Computed values

| Compound | Symmetry | System | Functional | Remark | Result |
|---|---|---|---|---|---|
| alpha-quartz germanium(IV) oxide | P3121 | Mg(Ge) center, charge -1, spin 1/2, about C2 symmetry, nucleus: Ge with 4 O at 1.74 to 1.75 Å, 3.74 Å from the atom with the most spin, mean of 2 alike | PBEsol on HSE06 geometries | - | germanium-73 quadrupole coupling constant (QCC) 8.81 MHz; spin density integrated over the atom's Voronoi cell 0.000 electrons |
| corundum (aluminum(III) oxide) | - | Mg(Al)-Ge(Al), charge -1, spin 1/2, about C3 symmetry, nucleus: Ge with 6 O at 2.02 to 2.04 Å, part of the defect and with the most spin | r2SCAN on HSE06 geometries | this charge is never the stable one | germanium-73 quadrupole coupling constant (QCC) 7.74 MHz; spin density integrated over the atom's Voronoi cell 0.401 electrons |
| cubic yttrium sesquioxide | - | N(O)-Ge(Y), charge +1, spin 1/2, on the Y site with 6 O at a mean 2.28 Å, about C1 symmetry, nucleus: Ge with 3 O at 1.82 to 1.83 Å and 1 N at 1.86 Å, part of the defect, 1.86 Å from the atom with the most spin | HSE06 | - | germanium-73 quadrupole coupling constant (QCC) 37.1 MHz; quadrupolar asymmetry parameter ηQ 0.38; spin density integrated over the atom's Voronoi cell -0.009 electrons; net s-electron spin within the atom's projector augmented-wave sphere -0.007 electrons; Np↑ − Np↓ in the atom's PAW sphere -0.010 electrons; d contribution to the site's PAW-sphere spin magnetisation 0.004 electrons |
| monoclinic zirconium(IV) oxide | P21/c | Ge(Zr)-Al(Zr), charge 0, spin 1/2, about C1 symmetry, nucleus: Ge with 4 O at 1.80 to 1.83 Å, part of the defect, 2.7 Å from the atom with the most spin | r2SCAN on HSE06 geometries | a lower, rearranged state exists | germanium-73 quadrupole coupling constant (QCC) -43.9 MHz; spin density integrated over the atom's Voronoi cell -0.006 electrons |
| A-lanthanum sesquioxide | - | H(i)-Ge(La), charge +1, spin 1/2, about Cs symmetry, nucleus: Ge with 4 O at 1.86 to 1.93 Å, part of the defect and with the most spin | r2SCAN on HSE06 geometries | this charge is never the stable one | germanium-73 quadrupole coupling constant (QCC) 27.0 MHz; spin density integrated over the atom's Voronoi cell 0.336 electrons |